compound; space group; theory; result; experiment
AlNbO4; P-421m; DFT-r2SCAN; "density 4.93 g/cm³; energy above competing phases 52 meV/atom; cohesive energy 6.60 eV/atom"; -
SnCdSeCl2; Cmcm, No. 63; G0W0 from r2SCAN; calculated excess of the least direct gap over the band gap by G0W0, before the exciton 0.03 eV; -
K7Si3C32F21; P3, No. 143; r2SCAN+rVV10; volume 12.8 Å³ per atom; -
AlB4O6N; P63mc; AFQMC on the volume (against r2SCAN); correction by AFQMC to the volume 0.0 %; -
c-boron nitride; -; AFQMC on cohesion (with the RPA's size correction); "cohesive energy by AFQMC 6.79 eV per atom; share of the cohesive energy that comes from correlation 30 %"; cohesive energy = 6.7 eV per atom (zincblende)
CuLi5O4; P-1, No. 2; DFT-HSE06; calculated least direct gap 2.83 eV; -
RuCo2NaO6; R-3, No. 148; r2SCAN+rVV10; magnetic moment 0.00 μB per atom; -
KNa4BiO5; C2/m; r2SCAN+rVV10; formation energy -1.49 eV per atom; -